crystal  method  remark  result
melt-quenched amorphous Te-Ge-In (38 at.% Ge and 19 at.% In, balance Te)  r2SCAN+rVV10  a learned potential made the glass  density 5.694 g/cm³; Young's modulus 33.5 GPa; mean coordination 3.28; mean bond length 2.750 Å; formation energy -0.0468 eV/atom
amorphous Al47Si24Hf21Zr8 oxide  r2SCAN+rVV10  a learned potential made the glass  density 4.612 g/cm³; Young's modulus 127 GPa; mean coordination of the cations 4.90; mean bond length 1.882 Å; formation energy -3.28 eV/atom
melt-quenched amorphous indium aluminum zinc tin oxide (In0.35Al0.27Zn0.2Sn0.18O1.49)  r2SCAN+rVV10  a learned potential made the glass  density 5.736 g/cm³; Young's modulus 115 GPa; mean coordination of the cations 5.14; mean bond length 2.028 Å; formation energy -2.13 eV/atom
amorphous Ge24Sb10Ga8Se44.7Te13.3  a learned potential  -  density 4.895 g/cm³; number density 33.70 atoms/nm³; mean coordination 2.913
melt-quenched amorphous Se-Te-Ge-Sb (20 at.% Te, 13 at.% Ge and 8 at.% Sb, balance Se)  r2SCAN+rVV10  a learned potential made the glass  density 4.779 g/cm³; Young's modulus 15.8 GPa; mean coordination 2.39; mean bond length 2.508 Å; formation energy -0.0845 eV/atom
melt-quenched amorphous Ge-Al-O (cation ratio Ge:Al = 84:16)  r2SCAN+rVV10  a learned potential made the glass  density 3.645 g/cm³; Young's modulus 52.6 GPa; mean coordination of the cations 4.13; mean bond length 1.756 Å; formation energy -1.90 eV/atom
melt-quenched amorphous indium zinc hafnium tin oxide (In0.46Zn0.3Hf0.18Sn0.06O1.47)  r2SCAN+rVV10  a learned potential made the glass  density 7.037 g/cm³; Young's modulus 110 GPa; mean coordination of the cations 5.28; mean bond length 2.101 Å; formation energy -2.14 eV/atom
melt-quenched amorphous zirconium barium aluminum oxide (Zr0.75Ba0.14Al0.11O1.805)  r2SCAN+rVV10  a learned potential made the glass  density 5.246 g/cm³; Young's modulus 119 GPa; mean coordination of the cations 6.43; mean bond length 2.238 Å; formation energy -3.59 eV/atom
melt-quenched amorphous niobium zirconium oxide (Nb0.61Zr0.39O2.305)  r2SCAN+rVV10  a learned potential made the glass  density 4.832 g/cm³; Young's modulus 92.4 GPa; mean coordination of the cations 5.98; mean bond length 2.039 Å; formation energy -3.14 eV/atom
amorphous Ge13Sb9Te71Se7  r2SCAN+rVV10  a learned potential made the glass  density 5.481 g/cm³; Young's modulus 19.1 GPa; mean coordination 2.46; mean bond length 2.730 Å; formation energy 0.0393 eV/atom
melt-quenched amorphous ZrAlScON (32.1 at.% Zr, 5.2 at.% Al, 2.4 at.% Sc, 30.2 at.% O and 30.2 at.% N)  r2SCAN+rVV10  a learned potential made the glass  density 5.234 g/cm³; Young's modulus 143 GPa; mean coordination of the cations 5.69; mean bond length 2.132 Å; formation energy -2.56 eV/atom
amorphous Hf58Al27Ti15 oxide  r2SCAN+rVV10  a learned potential made the glass  density 7.424 g/cm³; Young's modulus 162 GPa; mean coordination of the cations 5.90; mean bond length 2.025 Å; formation energy -3.55 eV/atom
amorphous Ge20Sb15Se60S5  r2SCAN+rVV10  a learned potential made the glass  density 4.469 g/cm³; Young's modulus 16.6 GPa; mean coordination 2.60; mean bond length 2.462 Å; formation energy -0.204 eV/atom
melt-quenched amorphous AlHfLaON (22 at.% Al, 11.4 at.% Hf, 5.9 at.% La, 52.8 at.% O and 7.9 at.% N)  r2SCAN+rVV10  a learned potential made the glass  density 5.903 g/cm³; Young's modulus 131 GPa; mean coordination of the cations 5.32; mean bond length 2.056 Å; formation energy -3.18 eV/atom
melt-quenched amorphous zirconium aluminum hafnium oxide (Zr0.43Al0.37Hf0.2O1.815)  r2SCAN+rVV10  a learned potential made the glass  density 5.701 g/cm³; Young's modulus 155 GPa; mean coordination of the cations 5.82; mean bond length 2.031 Å; formation energy -3.53 eV/atom
amorphous 85.1SiO2-9.8Y2O3-5.2Al2O3 (mol%)  r2SCAN+rVV10  a learned potential made the glass  density 2.852 g/cm³; Young's modulus 79.7 GPa; mean coordination of the cations 4.38; mean bond length 1.806 Å; formation energy -3.12 eV/atom
melt-quenched amorphous tantalum silicon hafnium oxide (Ta0.64Si0.28Hf0.08O2.32)  r2SCAN+rVV10  a learned potential made the glass  density 6.120 g/cm³; Young's modulus 81.7 GPa; mean coordination of the cations 5.14; mean bond length 1.887 Å; formation energy -3.05 eV/atom
melt-quenched amorphous Hf-Al-Ti-O (cation ratio Hf:Al:Ti = 78:17:5)  r2SCAN+rVV10  a learned potential made the glass  density 8.355 g/cm³; Young's modulus 146 GPa; mean coordination of the cations 6.07; mean bond length 2.062 Å; formation energy -3.62 eV/atom
melt-quenched amorphous silicon aluminum titanium oxide (Si0.53Al0.27Ti0.2O1.865)  r2SCAN+rVV10  a learned potential made the glass  density 2.643 g/cm³; Young's modulus 78.0 GPa; mean coordination of the cations 4.21; mean bond length 1.716 Å; formation energy -3.06 eV/atom
melt-quenched amorphous aluminum lanthanum titanium oxide (Al0.63La0.3Ti0.07O1.535)  r2SCAN+rVV10  a learned potential made the glass  density 4.324 g/cm³; Young's modulus 104 GPa; mean coordination of the cations 5.21; mean bond length 2.090 Å; formation energy -3.41 eV/atom
melt-quenched amorphous tantalum tungsten titanium oxide (Ta0.72W0.2Ti0.08O2.56)  r2SCAN+rVV10  a learned potential made the glass  density 6.880 g/cm³; Young's modulus 83.3 GPa; mean coordination of the cations 5.51; mean bond length 1.928 Å; formation energy -2.86 eV/atom
amorphous Si53Mg47 oxide  a learned potential  -  density 2.586 g/cm³; number density 77.57 atoms/nm³; mean coordination of the cations 4.363
amorphous Zr84Hf10La6 oxynitride with 8% N  r2SCAN+rVV10  a learned potential made the glass  density 5.889 g/cm³; Young's modulus 125 GPa; mean coordination of the cations 6.44; mean bond length 2.160 Å; formation energy -3.49 eV/atom
melt-quenched amorphous Se-As-Sb (30 at.% As and 27 at.% Sb, balance Se)  r2SCAN+rVV10  a learned potential made the glass  density 5.069 g/cm³; Young's modulus 19.3 GPa; mean coordination 2.64; mean bond length 2.584 Å; formation energy -0.0587 eV/atom
amorphous In86Mg14 oxide  r2SCAN+rVV10  a learned potential made the glass  density 6.575 g/cm³; Young's modulus 115 GPa; mean coordination of the cations 5.57; mean bond length 2.147 Å; formation energy -1.91 eV/atom
amorphous Si69Y31 oxide  r2SCAN+rVV10  a learned potential made the glass  density 3.194 g/cm³; Young's modulus 77.8 GPa; mean coordination of the cations 4.69; mean bond length 1.901 Å; formation energy -3.23 eV/atom
amorphous 49.3B2O3-28.4ZnO-22.4BaO (mol%)  r2SCAN+rVV10  a learned potential made the glass  density 3.560 g/cm³; Young's modulus 48.2 GPa; mean coordination of the cations 4.22; mean bond length 1.958 Å; formation energy -2.53 eV/atom
melt-quenched amorphous indium aluminum tin oxide (In0.53Al0.4Sn0.07O1.535)  r2SCAN+rVV10  a learned potential made the glass  density 5.630 g/cm³; Young's modulus 124 GPa; mean coordination of the cations 5.27; mean bond length 2.025 Å; formation energy -2.35 eV/atom
melt-quenched amorphous HfAlZrON (28.2 at.% Hf, 5.5 at.% Al, 2.9 at.% Zr, 49.5 at.% O and 14 at.% N)  r2SCAN+rVV10  a learned potential made the glass  density 8.709 g/cm³; Young's modulus 167 GPa; mean coordination of the cations 5.91; mean bond length 2.085 Å; formation energy -3.19 eV/atom
melt-quenched amorphous Te-As-Se-Ge (24 at.% As, 23 at.% Se and 15 at.% Ge, balance Te)  r2SCAN+rVV10  a learned potential made the glass  density 4.983 g/cm³; Young's modulus 18.2 GPa; mean coordination 2.57; mean bond length 2.554 Å; formation energy 0.00366 eV/atom
melt-quenched amorphous IGZO (In:Zn:Ga = 64:31:5)  r2SCAN+rVV10  a learned potential made the glass  density 6.539 g/cm³; Young's modulus 101 GPa; mean coordination of the cations 5.15; mean bond length 2.107 Å; formation energy -1.73 eV/atom
melt-quenched amorphous hafnium tantalum oxide (Hf0.53Ta0.47O2.235)  r2SCAN+rVV10  a learned potential made the glass  density 8.671 g/cm³; Young's modulus 124 GPa; mean coordination of the cations 6.15; mean bond length 2.054 Å; formation energy -3.38 eV/atom